Simulation summary

[r²SCAN+rVV10] bare Ru(0001) surface, inhibitor layer of trichloro(propyl)silane (bound by Si(nPr)Cl3 → SiC3H7Cl* + 2 Cl*), inhibitor coverage 0.6 nm⁻² (molecules), 1.57 nm² cell (remark: the first product reacted further): fraction of surface area covered by the molecules' vdW spheres = 0.35, largest gap diameter = 7.1 Å, mean height of the topmost atoms of the molecules above the surface = 4.3 Å
[r²SCAN+rVV10] amorphous Si3N4 functionalized with fluorine at 4.3 atoms/nm² and NH at 4.3 groups/nm², full inhibitor layer of aniline (bound by aniline → C6H6N* + H*, opening a bond of the surface), inhibitor coverage 3.4 nm⁻² (molecules), 1.16 nm² cell (remark: one patch of a glass that a learned potential made; some protons have moved; the slab has a lower form; this layer may not form): fraction of surface area covered by the molecules' vdW spheres = 0.86, largest gap diameter = 1.9 Å, mean height of the topmost atoms of the molecules above the surface = 5.0 Å
[r²SCAN+rVV10] amorphous SiO2 with 4.1 OH/nm², inhibitor layer of (dimethylamino)trimethylsilane (bound by SiMe3(NMe2) + H* → SiC3H9* + C2H7N), inhibitor coverage 0.7 nm⁻² (molecules), 1.45 nm² cell (remark: one patch of a glass that a learned potential made; the slab has a lower form): fraction of surface area covered by the molecules' vdW spheres = 0.20, largest gap diameter = 10.1 Å, mean height of the topmost atoms of the molecules above the surface = 2.7 Å
[r²SCAN+rVV10] bare W(110), inhibitor layer of hexafluoroacetylacetone (enol) (bound by Hhfac → C5HO2F6* + ½ H2), 1.48 nm² cell, 0.7 molecules per nm²: fraction of surface area covered by the molecules' vdW spheres = 0.29, largest gap diameter = 7.5 Å, mean height of the topmost atoms of the molecules above the surface = 4.3 Å
[r²SCAN+rVV10] amorphous HfO2 with 6.7 OH per nm², inhibitor layer of 3-hexyne (bound by hexyne + H* → C6H11*), 1.19 nm² cell, 0.8 molecules per nm² (remark: one patch of a glass that a learned potential made; this layer may not form): fraction of surface area covered by the molecules' vdW spheres = 0.28, largest gap diameter = 8.2 Å, mean height of the topmost atoms of the molecules above the surface = 4.7 Å
[r²SCAN+rVV10] amorphous Al2O3 with 7.2 OH/nm², inhibitor layer of methoxytrimethylsilane (bound by SiMe3(OMe) + H* → SiC3H9* + CH4O), inhibitor coverage 0.9 nm⁻² (molecules), 1.11 nm² cell (remark: one patch of a glass that a learned potential made; sensitive to the site; the slab has a lower form; this layer may not form): fraction of surface area covered by the molecules' vdW spheres = 0.27, largest gap diameter = 8.0 Å, mean height of the topmost atoms of the molecules above the surface = 3.9 Å
[r²SCAN+rVV10] bare C54-TiSi2(001), inhibitor layer of trimethoxy(propyl)silane (bound by Si(nPr)(OMe)3 → SiC5H13O2* + CH3O*), 1.57 nm² cell, 0.6 molecules per nm² (remark: sensitive to the site; the slab has a lower form): fraction of surface area covered by the molecules' vdW spheres = 0.38, largest gap diameter = 8.4 Å, mean height of the topmost atoms of the molecules above the surface = 4.6 Å
[r²SCAN+rVV10] bare Mo(110) surface, inhibitor layer of (dimethylamino)dimethyl(octyl)silane (bound by SiMe2(nOct)(NMe2) → SiC12H28N* + ½ H2), inhibitor coverage 0.7 nm⁻² (molecules), 1.54 nm² cell: fraction of surface area covered by the molecules' vdW spheres = 0.52, largest gap diameter = 6.3 Å, mean height of the topmost atoms of the molecules above the surface = 5.5 Å
[r²SCAN+rVV10] TiN(100) (clean surface), inhibitor layer of trichloro(propyl)silane (bound by Si(nPr)Cl3 → SiC3H7Cl2* + Cl*), inhibitor coverage 0.6 nm⁻² (molecules), 1.78 nm² cell (remark: its electronic state is in doubt): fraction of surface area covered by the molecules' vdW spheres = 0.28, largest gap diameter = 9.7 Å, mean height of the topmost atoms of the molecules above the surface = 5.3 Å
[r²SCAN+rVV10] bare Pt(111) surface, inhibitor layer of aniline (bound by aniline → aniline*), inhibitor coverage 0.6 nm⁻² (molecules), 1.67 nm² cell: fraction of surface area covered by the molecules' vdW spheres = 0.24, largest gap diameter = 8.6 Å, mean height of the topmost atoms of the molecules above the surface = 2.9 Å